- bare molybdenum(110), reaction BuPO3H2 → PC4H11O2* + O* (BuPO3H2 = butylphosphonic acid), 1.12 nm² surface unit cell: r2SCAN+rVV10 Bader charge of the reacting Mo atom at the transition state 0.12 e, Bader charge of the reacting P atom at the transition state 3.12 e, Bader charge of the reacting O atom at the transition state -1.43 e
- amorphous HfO$_{2}$ with 6.7 OH/nm², reaction O-H* + HfCp2Me2 → O-Hf(C5H5)Me2* + CpH (HfCp2Me2 = bis(cyclopentadienyl)dimethylhafnium) at a full inhibitor layer of aniline (bound by aniline + OH* → C6H6N* + H2O; 4.2 per nm²), less one molecule per cell,, 1.19 nm² periodic slab, gas held at 10 Pa: transition-state theory on r2SCAN+rVV10 (remark: not checked against measurements; a surface atom is drawn up, over an unknown barrier; an unconfirmed saddle; one patch of a glass that a learned potential made; with estimated vibrations) log10 of the prefactor of the reaction from the adsorbed state in s⁻¹ (250 °C) 11.3, log10 of the rate constant of the reaction from the adsorbed state in s⁻¹ (250 °C) -15.5